- SiHCl<sub>3</sub> adsorbed on Si-terminated MnP-type RhSi(011) (axes b < a < c) precovered with 7.6 Cl per nm², slab cell with a surface area of 1.58 nm²: RPBE//rev-vdW-DF2 (remark: the same calculation in rev-vdW-DF2 missed its lab check on clean surfaces) E<sub>ad</sub> (negative = bound) 0.18 eV
- O<sub>2</sub> adsorbate on c(2×2) Cl/Cu(100), 0.5 ML Cl at fourfold hollows, molecularly adsorbed at 0.99 per nm²: vdW-DF2 (remark: not checked against measurements) energy of adsorption, negative when adsorption is favorable -0.13 eV